{"formula": "Si: silicon with 1 B and 1 F added, and 3 Si removed, in charge state −1, structure 706c2c", "xc": "PBEsol", "energy referenced to the starting point [eV]": -0.28}